[r²SCAN] Ba₂Mn₃As₂O₂ (I4/mmm, #139): u_rms,∥c(O, 298 K) = 0.113 Å, √⟨u_⊥c²⟩ of O at 298 K = 0.092 Å